{"formula": "MnFeO3(OH)", "sg": "Pc", "xc": "r2SCAN+U", "magnetic moment [μB per atom]": 0.0}